Simulation summary

compound & system & method & remark & result \\
\hline
Mo5 cluster on Cu(100) & - & r2SCAN+rVV10 & this method missed its lab check; reactions weren't searched for, so a lower one may exist & energy of a surface-bond-breaking form relative to the ground-state intact form -0.88 eV \\
reaction 1/2 [RuCl4]2(g) → Ru(s) + 2 Cl2(g) & - & r2SCAN+rVV10//rev-vdW-DF2 & this method missed its lab check, putting depositions too far uphill & electronic energy of reaction 2.62 eV; Gibbs free energy of reaction at 200 °C and 1 bar partial pressure of each gas 1.67 eV; Gibbs free energy of reaction at 300 °C and 1 bar partial pressure of each gas 1.49 eV; Gibbs free energy of reaction at 400 °C and 1 bar partial pressure of each gas 1.31 eV \\
Ge(100)-(2×1), with one OH and one H on each dimer, and every OH on the same side of the row & band of the bend of OH bonded to Ge (mixed with the rock of CH3 bonded to N; one mode per cell) at the reacting site after the step O-H* + Hf(NMe2)4 → O-Hf(NMe2)3* + HNMe2, 1.3 nm² cell & rev-vdW-DF2 & the product may have lower forms & harmonic frequency 1067 1/cm \\
amorphous multicomponent oxide with In, Ga and Zn cations in a mole ratio of 1:1:4 & O atom (bonded to 2 In and 2 Zn at 2.04 to 2.18 Å), defect-free, quenched sample 1 & r2SCAN meta-GGA & such values missed their lab check; a learned potential made the glass; the sign means little, as η is near 1 & ¹⁷O quadrupole coupling C_Q (eQV_zz/h) -2.66 MHz; quadrupole asymmetry parameter η 0.99 \\